With r²SCAN, we obtain for FeCo3Ge (space group R-3m) a largest local moment of 3.06 μB, a saturation magnetization of 1.49 T, a Fermi-level spin polarization magnitude of 4 % and a FM stabilisation energy against the most favourable competing order of 92 meV per magnetic atom.
With r²SCAN, we obtain for Bi3Ta12WO36 (space group #1) (remark: the magnetic order is undecided) a largest local moment of 1.29 μB, a saturation magnetization of 0.05 T and a FM stabilisation energy against the most favourable competing order of 0.0 meV per magnetic atom.
With r²SCAN, we obtain for Sr2La2CoFeO8 (space group #65) a largest local moment of 3.72 μB, a saturation magnetization of 0.00 T and a FM stabilisation energy against the most favourable competing order of -24 meV per magnetic atom.
With r²SCAN, we obtain for GdPaAs2 (space group #123) a largest local moment of 7.05 μB, a saturation magnetization of 0.00 T, a Fermi-level spin polarization magnitude of 0.00 % and a FM stabilisation energy against the most favourable competing order of -21 meV per magnetic atom.
With r2SCAN+rVV10, we obtain for KOs2O6 (space group #98) a largest local moment of 0.65 μB, a saturation magnetization of 0.00 T, a Fermi-level spin polarization magnitude of 0.00 % and a FM stabilisation energy against the most favourable competing order of -55 meV per magnetic atom.
Calculations on Ti3Zn2In2 (space group #65) with r²SCAN yield a largest local moment of 1.03 μB, a saturation magnetization of 0.00 T, a Fermi-level spin polarization magnitude of 0.00 % and a FM stabilisation energy against the most favourable competing order of -35 meV per magnetic atom.
Calculations on NdFe2Si2 (space group #139) with r²SCAN (remark: 4f moments left out) yield a largest local moment of 2.66 μB, a saturation magnetization of 0.72 T, a Fermi-level spin polarization magnitude of 13 % and a FM stabilisation energy against the most favourable competing order of 28 meV per magnetic atom.
Calculations on Fe4Al3 (space group #1) with r²SCAN (remark: the magnetic order is undecided) yield a largest local moment of 2.80 μB, a saturation magnetization of 0.00 T and a Fermi-level spin polarization magnitude of 0.00 %.
Calculations on Ti5Zn2Al (space group #123) with r²SCAN (remark: the magnetic order is undecided) yield a largest local moment of 0.73 μB, a saturation magnetization of 0.08 T and a Fermi-level spin polarization magnitude of 7 %.
With r2SCAN+U, we obtain for Fe4Ti2O9 (space group C2/c) a largest local moment of 3.81 μB, a saturation magnetization of 0.00 T and a FM stabilisation energy against the most favourable competing order of -131 meV per magnetic atom.
Calculations on Sc6FeTe2 (space group #189) with r²SCAN yield a largest local moment of 2.39 μB, a saturation magnetization of 0.13 T, a Fermi-level spin polarization magnitude of 3 % and a FM stabilisation energy against the most favourable competing order of 15 meV per magnetic atom.
With r²SCAN, we obtain for Sr2GdOsO6 (space group C2/m) a largest local moment of 6.82 μB, a saturation magnetization of 0.00 T and a FM stabilisation energy against the most favourable competing order of -41 meV per magnetic atom.